Calculated properties

beta-elemental tin (-1.5% uniaxial deformation along [110]) was studied in r²SCAN-L, where its N(E) within ~0.2 eV of EF equals 0.468 states/eV per atom and its average vF equals 12.43 10⁵ m/s.